Crystal & Space group & Case & Theory & ¹⁷O isotropic hyperfine coupling constant [MHz] & Axial component of the ¹⁷O hyperfine tensor, (A∥ − A_iso)/2 [MHz] & Oxygen-17 quadrupole coupling constant (QCC) [MHz] & Asymmetry parameter of the electric-field-gradient (EFG) tensor & Integrated spin magnetization in the atom's Voronoi volume [electrons] & s-projected spin magnetization within the atom's PAW sphere [electrons] \\
\hline
monoclinic HfO2 & P21/c & C on O's site next to Y on Hf's site, charge +2, spin 1/2, on the O site with 3 Hf at a mean 2.08 Å, about C1 symmetry, nucleus: O with 1 C at 1.37 Å, 1 Hf at 2.12 Å and 1 Y at 2.29 Å, 1.37 Å from the atom with the most spin & HSE06 & -14.1 & -21.3 & -7.70 & 0.49 & 0.121 & 0.002 \\